Simulation summary

With transition-state theory with Eckart tunneling on PW6B95-D3(BJ)//ωB97X-D3(BJ), we obtain for the oxidative addition PtCl₂(CO)(g) + SiHCl₃(g) → PtH(SiCl₃)Cl₂(CO)(g) (remark: the same calculation in ωB97M-V missed its lab check on rates; overstated, as the saddle lies below the reactants; may be far slower at low pressure; another path may be far faster) a log10 of the high-pressure-limit rate constant (cm³ molecule⁻¹ s⁻¹) at 100 °C of -11.4, a log10 of the high-pressure-limit rate constant (cm³ molecule⁻¹ s⁻¹) at 200 °C of -12.3, a log10 of the high-pressure-limit rate constant (cm³ molecule⁻¹ s⁻¹) at 300 °C of -12.9 and a log10 of the high-pressure-limit rate constant (cm³ molecule⁻¹ s⁻¹) at 400 °C of -13.3.
With PBEsol on HSE06 geometries, we obtain for a Nb–Al defect pair (Nb_Sn–Al_Sn) in rutile SnO₂ [P4₂/mnm] (charge +1, spin 1/2, about Cs symmetry, nucleus: Sn with 6 O at 2.01 to 2.22 Å, 2.22 Å from the atom with the most spin) a N↑ − N↓ in the atom's Voronoi cell of -0.005 electrons.